Calculations on a (10-10)-oriented surface of germanium dioxide (GeO2) (P-62c) with r2SCAN yield a surface formation energy of 0.8 J/m².

Calculations on Dy2Si2O7 (P-1) with r2SCAN (remark: 4f moments left out) yield a magnetic moment of 0.0 μB/atom.

With r2SCAN, we obtain for KSr3Hf2Nb2O12 (P-4m2) a ΔHf of -3.3 eV/atom.

Calculations on Y2Zr3N6 (C2/m) with HSE06 yield a theoretical Eg (direct) of 1.94 eV and a theoretical Eg^SOC of 1.49 eV.